First-principles data

| Compound | Space group | Method | Remark | Formation energy [eV per atom] |
|---|---|---|---|---|
| tetragonal InBiV₂O₈ | I4̄m2, #119 | PBEsol | - | -2.00 |
| IrSn2 | I4/mcm | RPA@r²SCAN | - | -0.28 |
| tetragonal Ti₂NiSi₂ | P4/mbm, #127 | r2SCAN | - | -0.77 |
| hexagonal LaPd₃Au₂ | P6/mmm, #191 | PBEsol | - | -0.60 |
| orthorhombic MgSnAsP | I2₁2₁2₁, #24 | WC | doubtful: it includes the strain energy of another functional's geometry | -0.29 |
| tetragonal HfIrRhSn | I4̄m2, #119 | PET-OMAD-S (machine-learned potential) | - | -0.73 |
| In2AuAlSb2P2 | P1 | PBEsol | - | -0.08 |
| orthorhombic In₂BAl₂Sb₅ | Imm2, #44 | SCAN+rVV10 | - | 0.04 |
| tetragonal Rb₂MnGeS₄ | I4̄2m, #121 | r2SCAN | - | -1.10 |
| Pb6Se4S | C2 | PET-OMat-S (machine-learned potential) | - | -0.42 |
| tetragonal Ni₄PtAl₅ | P4/mmm, #123 | r2SCAN | - | -0.73 |
| hexagonal Ag₃Al | P6₃/mmc, #194 | HSE06 | - | -0.05 |
| rhombohedral Pb₂Sn₂SeTe₃ | R3m, #160 | PBEsol | - | -0.37 |
| triclinic Mg₂Zn₃CdSe₄Te₂ | P1, #1 | PBEsol | - | -0.72 |
| monoclinic K₂PdO₃ | C2/m, #12 | r²SCAN+D3(BJ)-ATM | - | -1.07 |
| KNaNb2O6 | R3m | PBEsol | - | -2.57 |
| tetragonal Ba₂CrSbSO₅ | I4mm, #107 | OFR2 | - | -2.00 |
| rhombohedral SnHgSe₂ | R3m, #160 | PBEsol | - | -0.25 |
| LaAlSi | I41md | PET-OMAD-S (machine-learned potential) | - | -0.57 |
| rhombohedral GaAl₂BSb₄ | R3m, #160 | PBEsol | - | 0.13 |
| hexagonal Ta₂Nb₃CN₄ | P6̄m2, #187 | LDA | doubtful: it includes the strain energy of another functional's geometry | -1.34 |
| trigonal Au₂In₂Sb | P3̄m1, #164 | r²SCAN+D4 | doubtful: it includes the strain energy of another functional's geometry | -0.13 |
| tetragonal Ta₄AlSi | I422, #97 | PET-MAD-S 1.6 (machine-learned potential) | - | -0.44 |
| monoclinic Li₂CdI₄ | C2/m, #12 | r2SCAN | - | -1.21 |